Calculated properties

Within DFT-HSE06, the (1̄11) face of calcium carbonate (CaCO₃) (P1̄) (top layer 2 O, then O, from the bulk band edges) is found to have an electron affinity χ of 0.27 eV.

A hole trapped by its own lattice distortion in C₁₉H₁₃BrO₃S (P1̄) was studied in r2SCAN+rVV10, where its E_trap equals 0.11 eV, its Et − Ev equals 0.23 eV and its structural distortion energy ΔE_dist equals 0.12 eV.

Within DFT-HSE06, the (011) face of C₁₄H₁₂CdN₈S₂ (P1̄) (top layer S (out of CS), then C (out of CH), N (out of HN), Cd, HN, CH, H, CS and H, from the bulk band edges) is found to have an electron affinity χ of 4.17 eV.

The (001) face of MgNi₂O₄ (I4₁/a) (top layer 2 O, then 2 Ni, from the bulk band edges) was studied in DFT-HSE06, where its ionization potential equals 7.20 eV.